DFT-HSE06 predicts that GaRu$_{2}$Ge in Fm-3m (remark: without LO-TO splitting) has a highest zone-center phonon of 227 cm⁻¹.